We ran PET-OMat-S (machine-learned potential) on V4CrFe3 (P4/mmm) (remark: without LO-TO splitting) and found that its highest-frequency Γ mode without LO–TO splitting is 334 1/cm.
We ran PET-MAD-S 1.6 (machine-learned potential) on BaCaZn2 (R3m) (remark: without LO-TO splitting) and found that its highest-frequency Γ mode without LO–TO splitting is 146 1/cm.
When Pt5Zn3 (Cmmm) is calculated with PBEsol (remark: without LO-TO splitting), the highest-frequency Γ mode without LO–TO splitting is 215 1/cm.
We ran MACE-MPA-0 (machine-learned potential) on Hf4TiN4 (I4/m) (remark: without LO-TO splitting) and found that its highest-frequency Γ mode without LO–TO splitting is 523 1/cm.
When InB2N3 (P6_3/m) is calculated with rVV10 (remark: without LO-TO splitting), the highest-frequency Γ mode without LO–TO splitting is 1096 1/cm.
When ZnSiN2 (P-6m2) is calculated with LDA (remark: without LO-TO splitting), the highest-frequency Γ mode without LO–TO splitting is 754 1/cm.
When Al3PAs2 (P-3m1) is calculated with GFN1-xTB (tight binding) (remark: without LO-TO splitting), the highest-frequency Γ mode without LO–TO splitting is 279 1/cm.
We ran PBEsol on MgHfBi (P4/nmm) (remark: without LO-TO splitting) and found that its highest-frequency Γ mode without LO–TO splitting is 230 1/cm.
When MnFeCoNi5 (Amm2) is calculated with MACE-MPA-0 (machine-learned potential) (remark: without LO-TO splitting), the highest-frequency Γ mode without LO–TO splitting is 269 1/cm.
When C6H4BrNO (P2_1) (external pressure of 2 GPa) is calculated with r2SCAN+D3(BJ) (remark: without LO-TO splitting), the highest-frequency Γ mode without LO–TO splitting is 3245 1/cm.
We ran r2SCAN on Lu4AlSiNO8 (P2_1/c) (remark: without LO-TO splitting) and found that its highest-frequency Γ mode without LO–TO splitting is 1056 1/cm.
We ran PET-OMat-S (machine-learned potential) on Co4Cu3 (I4/mmm) (remark: without LO-TO splitting) and found that its highest-frequency Γ mode without LO–TO splitting is 276 1/cm.
We ran PET-OMAD-S (machine-learned potential) on In2Ga3P3Sb2 (R3m) (remark: without LO-TO splitting) and found that its highest-frequency Γ mode without LO–TO splitting is 348 1/cm.
When Y5ZrZn6 (Immm) is calculated with PET-MAD-S 1.6 (machine-learned potential) (remark: without LO-TO splitting), the highest-frequency Γ mode without LO–TO splitting is 177 1/cm.
We ran PET-OMat-S (machine-learned potential) on Sc2CrCu9 (P4/mmm) (remark: without LO-TO splitting) and found that its highest-frequency Γ mode without LO–TO splitting is 242 1/cm.
When SrTiSb2 (R-3m) is calculated with PET-OMAD-S (machine-learned potential) (remark: without LO-TO splitting), the highest-frequency Γ mode without LO–TO splitting is 216 1/cm.